Within GGA-PBE, a (100) film of NbWO4 (about 11 Å thick ({110} on the underlying tetragonal axes)) is found to have a work function of 4.5 eV.
Within GGA-PBEsol, the PbSi2Ge3(010) surface in No. 44 (film thickness 6.1 Å) is found to have a work function of 4.8 eV.